Within DFT-r2SCAN, a pair made of a nitrogen-for-oxygen substitution and a missing yttrium atom in bixbyite Y₂O₃ (C1 geometry, q = 0) is found to have a bond length N-O (at the defect) of 1.261 Å and a net spin moment of 2 μB. N on O's site next to Ti on Hf's site in HfO2 (Pca21) (charge +1, at a 3-fold site of O, C1 symmetry) was studied in RPBE at r2SCAN's lattice, where its bond length N-O (at the defect) equals 1.520 Å.